* pseudomorphic V film on Hf(0001): PBEsol (remark: the same calculation in r2SCAN+rVV10 missed its lab check on wetting; the program warned about an electronic state) binding energy per atom of the first monolayer relative to free atoms (positive = bound) 5.03 eV
* pseudomorphic Nb film on Zr(0001): rev-vdW-DF2 (remark: the same calculation in r2SCAN+rVV10 missed its lab check on wetting; the program warned about an electronic state) binding energy per atom of the first monolayer relative to free atoms (positive = bound) 6.56 eV
* pseudomorphic Pd on V(100): r²SCAN+rVV10 (remark: this method missed its lab check on wetting; the slab's magnetism may be an artefact) binding energy per atom of the first monolayer relative to free atoms (positive = bound) 5.58 eV, burial energy per atom of the first monolayer, below the substrate's top layer 0.67 eV
* pseudomorphic V film on the bare ZrN(100) surface: rev-vdW-DF2 (remark: the same calculation in r2SCAN+rVV10 missed its lab check on wetting; the program warned about an electronic state) binding energy per atom of the first monolayer relative to free atoms (positive = bound) 4.26 eV
* pseudomorphic Pt film on V(110): rev-vdW-DF2 (remark: the same calculation in r2SCAN+rVV10 missed its lab check on wetting; the program warned about an electronic state) binding energy per atom of the first monolayer relative to free atoms (positive = bound) 6.91 eV
* pseudomorphic V on Al(111): rev-vdW-DF2 (remark: the same calculation in r2SCAN+rVV10 missed its lab check on wetting; the program warned about an electronic state) binding energy per atom of the first monolayer relative to free atoms (positive = bound) 4.53 eV
* pseudomorphic V on Ir(111): rev-vdW-DF2 (remark: the same calculation in r2SCAN+rVV10 missed its lab check on wetting; the program warned about an electronic state) binding energy per atom of the first monolayer relative to free atoms (positive = bound) 5.78 eV
* pseudomorphic Ni film on Os(0001): rev-vdW-DF2 (remark: the same calculation in r2SCAN+rVV10 missed its lab check on wetting; the program warned about an electronic state) binding energy per atom of the first monolayer relative to free atoms (positive = bound) 5.06 eV
* pseudomorphic Nb film on the bare TiN(100) surface: rev-vdW-DF2 (remark: the same calculation in r2SCAN+rVV10 missed its lab check on wetting; the program warned about an electronic state) binding energy per atom of the first monolayer relative to free atoms (positive = bound) 6.65 eV
* pseudomorphic V film on Ni(100): rev-vdW-DF2 (remark: the same calculation in r2SCAN+rVV10 missed its lab check on wetting; the program warned about an electronic state) binding energy per atom of the first monolayer relative to free atoms (positive = bound) 5.47 eV